Computed values

* TaMo (P2_1/m): r2SCAN meta-GGA ε′(633 nm) -1.2, imaginary permittivity ε″ at 633 nm 25